Calculated properties

We ran r²SCAN+rVV10 on InZr2C MAX phase in P63/mmc and found that its E_form is -0.85 eV per atom.

We ran rVV10 on h-InTbO3 (remark: 4f levels left out) and found that its calculated min. direct gap is 1.97 eV.